Calculated properties

amorphous Ga-Zn oxide (Ga:Zn = 1:2), O atom (bonded to 3 Zn; 3.40 Å from the defect) at an O vacancy (charge +2; the missing O was bonded to 2 Ga and 1 Zn; nearest metals Zn at 2.8 Å, Ga at 2.9 Å, Ga at 3.0 Å, Zn at 3.0 Å and Ga at 3.3 Å) / DFT-r2SCAN (remark: such values missed their lab check; a learned potential made the glass; includes a lasting rearrangement of the glass) / quadrupole coupling C_Q of ¹⁷O: 4.07 MHz / field-gradient asymmetry η: 0.17
hydroxylated wurtzite ZnO(10-10), with 3.0 terminal OH, 3.0 bridging OH and 3.0 H2O per nm², etch step *Zn + *OH + HF(g) + H2O(g) → *Zn-F + H2O(g) + H2O(g) (HF turning OH into H2O, with H2O as the proton's relay), 1.34 nm² supercell / transition-state theory on HSE06-D3(BJ)//r2SCAN+rVV10 (remark: not checked against measurements; the products lie above the transition state) / log10 of the rate constant of crossing the barrier in s⁻¹ (from the adsorbed state, 25 °C): 8.4 / log10 of the rate constant of crossing the barrier in s⁻¹ (from the adsorbed state, 250 °C): 10.4 / log10 of the rate constant of crossing the barrier in s⁻¹ (from the adsorbed state, 600 °C): 11.6
O diffusion along the Σ17 (530)[001] symmetric tilt grain boundary in bcc Mo / DFT-PBEsol (remark: the same calculation in r2SCAN missed its lab check; the path in the bulk is nearly flat, and its top is unsure) / activation energy in the easiest direction minus the bulk's: 1.06 eV / activation energy in the easiest direction minus the bulk's, plus the segregation energy: -1.18 eV
breaking of the Si-O bond in a cluster model of SiO₂, SiF₃-OSiH₃, on reaction with F⁻ in the aqueous phase, associative pathway, 3 additional explicit waters, etchant concentration 1 mol/L / ωB97M-V/SMD//B3LYP-D4 (remark: this method missed its lab check) / Gibbs energy barrier at 25 °C (largest rise from the reactants or any minimum reached first): 39.6 kJ/mol / log10 of the Eyring rate per bond in s⁻¹ (25 °C, 1 mol/L of etchant): 5.8
Al(C₂H₅)₃Cl(ads) → Al(C₂H₅)₂Cl(ads) + C₂H₅(ads) on Ni₂Al₃(101̄1) with Al termination / optB88-vdW//rev-vdW-DF2 (remark: this method puts whole depositions too far uphill) / reaction energy (each species adsorbed separately): -0.75 eV
N1 Ta1 (P6̄m2, #187), vacancy-mediated Au diffusion, substituting for N, as a complex with a vacant N site / optB86b-vdW on r2SCAN geometries (remark: not checked against measurements; may not be converged with the cell's size; the host rearranges differently round the pair and the lone vacancy) / solute-vacancy binding energy (positive if they attract): 1.14 eV
ZrO₂(001) (monoclinic, hydroxylated, 7.5 bridging OH/nm²), band of the bend of OH bonded to two Zr (the highest in wavenumber of 4 such; 3 modes per cell) at the reacting site before the step O-H* + SiMe3(NMe2) → O-SiMe3* + HNMe2, 1.1 nm² supercell / r2SCAN+rVV10 (remark: such values missed their lab check in r2SCAN+rVV10) / harmonic wavenumber of the band's lowest mode: 1032 cm-1 / harmonic wavenumber of the band's highest mode: 1036 cm-1
amorphous InGaZnO4 of low density (4.75 g/cm³), hydroxyl's O at interstitial H (charge +1) / r2SCAN with a full core hole (remark: such values missed their lab check; a learned potential made the glass; some sites aren't minima in HSE06; some sites include a lasting rearrangement of the glass) / shift of the onset of the O K-edge absorption (relative to the same atom without the defect, mean over 33 sites): 1.94 eV / shift of the onset of the O K-edge absorption (relative to the same atom without the defect, lowest of 33 sites): 1.10 eV / shift of the onset of the O K-edge absorption (relative to the same atom without the defect, highest of 33 sites): 2.60 eV / scatter (1σ) of the shift of the onset of the O K-edge absorption (over 33 sites): 0.42 eV / shift of the onset of the O K-edge absorption (relative to the same atom without the defect, mean over the 4 sites where it's bonded to 1 Ga and 1 Zn): 1.65 eV / shift of the onset of the O K-edge absorption (relative to the same atom without the defect, mean over the 4 sites where it's bonded to 2 In): 1.85 eV
surface reaction SiCl₂N(CH₃)₂* → N(CH₃)₂* + SiCl₂* on tetragonal MoSi₂(110) (Mo/Si termination) / RPBE//rev-vdW-DF2 (remark: not checked against measurements) / reaction energy (each species adsorbed separately): 0.28 eV
In-Ga-Zn oxide (amorphous, 3:2:1 metal atomic ratio), O atom (bonded to 3 In at 2.06 to 2.12 Å), pristine structure from quench run 6 / DFT-r2SCAN (remark: such values missed their lab check; a learned potential made the glass) / quadrupole coupling C_Q of ¹⁷O: 4.22 MHz / field-gradient asymmetry η: 0.49
amorphous In-Ga mixed oxide with a molar In-to-Ga ratio of 1:2, O atom (bonded to 3 In and 2 Ga; to 2 In and 2 Ga without the defect; 3.90 Å from the defect) at an O vacancy (charge +2; the missing O was bonded to 1 In and 2 Ga; nearest metals Ga at 2.1 Å, Ga at 2.2 Å, In at 2.9 Å, In at 3.3 Å and Ga at 3.4 Å) / DFT-r2SCAN (remark: such values missed their lab check; a learned potential made the glass) / quadrupole coupling C_Q of ¹⁷O: 2.04 MHz / field-gradient asymmetry η: 0.28
the gas-phase oxidative addition CoCl2 + H2O → CoH(OH)Cl2 / ωB97M-V on a saddle from the learned potential OrbMol-v2 (remark: not checked against measurements; DFT didn't confirm this saddle) / transition-state electronic energy relative to the separated reactants (quartet path): 259.5 kJ/mol
2H-WSe2 (P63/mmc) with V on 12.5% of the W sites (2.0×10²¹ cm⁻³), bulk layered crystal, periodic array of neutral dopants, at the undoped r2SCAN+rVV10 lattice, no spin-orbit coupling / r2SCAN on r2SCAN+rVV10 geometries (remark: not checked against measurements) / shift of the valence band edge on doping (aligned at the host's cores): 0.205 eV / spectral weight kept by the valence band edge: 87 % / share of the valence band edge on V: 24 % / spin splitting of the valence band edge (minority minus majority): 0.235 eV / shift of the conduction band edge on doping (aligned at the host's cores): 0.078 eV / spectral weight kept by the conduction band edge: 97 %
amorphous In-Ga mixed oxide with a molar In-to-Ga ratio of 3:1, In atom (bonded to 7 O at 2.11 to 2.64 Å), pristine structure from quench run 7 / DFT-r2SCAN (remark: such values missed their lab check, which had only other elements; a learned potential made the glass) / quadrupole coupling C_Q of ¹¹⁵In: 270 MHz / field-gradient asymmetry η: 0.45
the reaction COOH* → CO* + OH* on Ir(100) / optB88-vdW//rev-vdW-DF2 (remark: the same calculation in rev-vdW-DF2 missed its lab check) / activation barrier from the adsorbed reactant: 0.50 eV
Mo(CH₃NCH₂)* dissociation to Mo* + CH₃NCH₂* on the Si-terminated (110) surface of Mo₃Si with a precoverage of 17.7 Si per nm², 1.35 nm² surface supercell / harmonic transition-state theory on optB88-vdW//rev-vdW-DF2 (remark: the same calculation in rev-vdW-DF2 missed its lab check on clean surfaces' barriers; the surface itself rearranges; an adsorbed state may be short-lived; the barrier may be too high, as the path starts above the reactants' lowest state; the search may have missed a lower arrangement of the layer; only an estimate, as no saddle converged) / log10 of the backward rate constant in s⁻¹ (300 °C, per site at unit coverages): 0.8